DFT results

Q: What does r2SCAN+rVV10 give for the band of the antisymmetric Si-H stretch of SiH3 bonded to O (one mode per cell) at the reacting site after the step Hf-O-H* + SiH3(NiPr2) → Hf-O-SiH3* + HNiPr2 (earlier: HfCl4 binds at O-H and loses Cl as HCl, then H2O replaces the grafted group's Cl with OH, releasing HCl (three times)) on α-cristobalite SiO<sub>2</sub>(101) with a single-silanol density of 4.9 nm⁻² (1.6 nm² cell) (remark: the product may have lower forms)?
A: The average length of the bonds undergoing the stretching vibration is 1.483 Å and the Cartesian interatomic force constant along the bond is 16.5 eV/Å².

Q: What does r2SCAN+rVV10 give for the band of the Si-H stretch of SiH2 bonded to Cl and Ge (2 modes per cell) at the reacting site after the step SiH2Cl2(g) → SiH2Cl* + Cl* (at neighbouring atoms of two dimers in one row (bare Ge and bare Ge)) on otherwise H-terminated Si(001)-2×1 (2.4 nm² cell) (remark: the product may have lower forms)?
A: The average length of the bonds undergoing the stretching vibration is 1.484 Å and the Cartesian interatomic force constant along the bond is 16.7 eV/Å².